Computed values

Crystal, Space group, System, Functional, Remark, sum of Al atomic spin populations [electrons], sum of Mg atomic spin populations [electrons], sum of O atomic spin populations [electrons]
θ-alumina, "C2/m, No. 12", "Mg at the Al position next to an O vacancy, q = 0, S = 1/2, O site (3 Al neighbors, d_avg = 1.83 Å) and Al site (6 O neighbors, d_avg = 1.93 Å), point group ~C1", PBEsol on HSE06 geometries, this charge is never the stable one, 0.58, 0.11, 0.32